DFT results

Within PET-MAD-S 1.6 (machine-learned potential), AgAuGa2S4 in P2221 (2 + 2 superlattice) is found to have a volume of 21.5 Å³ per atom. Nb2CoIrSi2 in P-4m2 (2 + 2 superlattice) was studied in PET-OMat-S (machine-learned potential), where its formation energy equals -0.62 eV per atom. Within GAM, TaNbAu8Ag2 in P4/mmm (1 + 1 superlattice) is found to have a density of states within about 0.4 eV of the Fermi level of 0.528 states/eV per atom. Fe3AlGe2 in P4/mmm was studied in HSE12, where its density of states within about 0.4 eV of the Fermi level equals 0.207 states/eV per atom. inverse Heusler Fe2NiGa was studied in PET-OMat-S (machine-learned potential), where its bulk modulus equals 165 GPa. Sr2Ag4ZnGe3 in P-4m2 was studied in r2SCAN meta-GGA, where its volume equals 21.6 Å³ per atom. CrMnAsP in P21 (2 + 2 superlattice) was studied in HSE06 hybrid DFT (remark: doubtful: it relaxed to a cell whose proportions differ from the given one's by over 8%), where its density of states within about 0.4 eV of the Fermi level equals 0.237 states/eV per atom, its spin polarisation near the Fermi level equals 61.96 % and its largest spin moment on one atom equals 4.082 μB. Within PET-MAD-S 1.6 (machine-learned potential), NaSrZnBi in F-43m is found to have a bulk modulus of 26 GPa. Within SOGGA, Na2SrSeS in P-3m1 (2 + 2 superlattice) is found to have a volume of 25.5 Å³ per atom. Within WC, NiSnBiSb in Pm (1 + 1 superlattice) is found to have a theoretical band gap of 0.00 eV. Within PET-MAD-S 1.6 (machine-learned potential), TaNbAsP in Pm (2 + 2 superlattice) is found to have a formation energy of -0.89 eV per atom. Ca2Ni3CuSiGe in P3m1 (2 + 2 superlattice) was studied in GGA-PBEsol, where its density of states within about 0.4 eV of the Fermi level equals 0.518 states/eV per atom.